Simulation summary

formula; system; method; remark; result
O vacancy in the vicinity of the a-InGaZnO₄/a-SiO₂ interface; 6.4 Å deep in a-InGaZnO₄, measured from interface 1; DFT-HSE06; "one site in one model; one charge is only metastable; the glass itself may hold the carrier; a nearby site is lower; a lower state of another sort isn't counted; a lower structure may be missing; this method missed its lab check"; "transition level above valence band of amorphous InGaZnO4 (+2/+1) 3.10 eV; transition level above valence band of amorphous InGaZnO4 (+2/0) 2.64 eV"
an O vacancy with 2 N in place of 2 O beside it near the interface of amorphous Al2O3 on amorphous InGaZnO4; 2.4 Å into the amorphous InGaZnO4 from interface 1; DFT-HSE06; "one site in one model; a metastable level; the glass itself may hold the carrier; a nearby site is lower; a lower state of another sort isn't counted; the defect moves or rebonds away from this site; includes a wider rearrangement of the stack; this method missed its lab check"; transition level above valence band of amorphous InGaZnO4 (+3/+2) 2.46 eV